amorphous phase of In-Ga-Zn-O with 1:3:6 cation stoichiometry, O atom (bonded to 2 In and 2 Zn at 2.08 to 2.14 Å), quenched sample no. 6, free of defects / r2SCAN with semicore states (remark: such values missed their lab check; a learned potential made the glass) / ¹⁷O NMR quadrupolar coupling parameter C_Q 3.37 MHz
amorphous phase of In-Ga-Zn-O with 2:1:3 cation stoichiometry, O atom (bonded to 1 In and 3 Zn; 3.46 Å from the defect) at an O vacancy holding two H (charge 0; as two H on metals; the missing O was bonded to 1 Ga and 3 Zn; nearest metals Zn at 1.9 Å, Zn at 2.0 Å, Zn at 2.5 Å, Ga at 3.2 Å and Zn at 3.3 Å) / DFT-r2SCAN (remark: such values missed their lab check; a learned potential made the glass) / ¹⁷O NMR quadrupolar coupling parameter C_Q 1.29 MHz / asymmetry η_Q of the quadrupole coupling tensor 0.71
amorphous Ga-Zn-O with Ga:Zn = 1:5, O atom (bonded to 4 Zn; 2.90 Å from the defect) at an O vacancy holding one H (charge -1; as H on metal; the missing O was bonded to 1 Ga and 3 Zn; nearest metals Ga at 1.7 Å, Zn at 1.8 Å, Zn at 2.3 Å, Zn at 2.6 Å and Zn at 3.1 Å) / DFT-r2SCAN (remark: such values missed their lab check; a learned potential made the glass; it may ionize in a larger cell; metals trap two of the electrons, and in HSE06 such forms are almost never as stable as charge +1) / ¹⁷O NMR quadrupolar coupling parameter C_Q -1.82 MHz / asymmetry η_Q of the quadrupole coupling tensor 0.62
amorphous In-Ga-O with In:Ga = 3:1, O atom (bonded to 4 In at 2.17 to 2.53 Å), quenched sample no. 6, free of defects / LAK on r2SCAN geometries (remark: such values missed their lab check; a learned potential made the glass) / ¹⁷O NMR quadrupolar coupling parameter C_Q 3.22 MHz
amorphous Ga-Zn-O with Ga:Zn = 2:1, O atom (bonded to 2 Ga and 1 Zn at 1.86 to 1.92 Å), quenched sample no. 5, free of defects / r2SCAN with semicore states (remark: such values missed their lab check; a learned potential made the glass) / ¹⁷O NMR quadrupolar coupling parameter C_Q 2.63 MHz
amorphous In-Ga-O with In:Ga = 1:5, O atom (bonded to 1 In and 2 Ga; to 3 Ga without the defect; 2.91 Å from the defect) at an O vacancy holding one H (charge -1; as H on metal; the missing O was bonded to 1 In and 2 Ga; nearest metals In at 1.9 Å, Ga at 2.0 Å, Ga at 2.8 Å, Ga at 3.5 Å and Ga at 3.6 Å) / HSE06 on r2SCAN geometries (remark: such values missed their lab check; a learned potential made the glass; it may ionize in a larger cell; metals trap two of the electrons, and in HSE06 such forms are almost never as stable as charge +1) / ¹⁷O NMR quadrupolar coupling parameter C_Q 5.41 MHz
amorphous phase of In-Ga-Zn-O with 2:1:2 cation stoichiometry, O atom (bonded to 2 In, 1 Ga and 1 Zn; 3.46 Å from the defect) at an O vacancy holding two H (charge 0; as two H on metals; the missing O was bonded to 3 In and 1 Zn; nearest metals In at 2.0 Å, Zn at 2.1 Å, In at 2.2 Å, In at 2.3 Å and Zn at 3.6 Å) / HSE06 on r2SCAN geometries (remark: such values missed their lab check; a learned potential made the glass) / ¹⁷O NMR quadrupolar coupling parameter C_Q -2.27 MHz
amorphous Ga-Zn-O with Ga:Zn = 1:1, O atom (bonded to 3 Zn; to 4 Zn without the defect; 3.74 Å from the defect) at an O vacancy holding one H (charge +1; as H on metal; the missing O was bonded to 2 Ga and 2 Zn; nearest metals Ga at 1.8 Å, Ga at 2.1 Å, Zn at 2.4 Å, Zn at 2.4 Å and Zn at 3.5 Å) / HSE06 on r2SCAN geometries (remark: such values missed their lab check; a learned potential made the glass; the sign means little, as η is near 1) / ¹⁷O NMR quadrupolar coupling parameter C_Q 4.57 MHz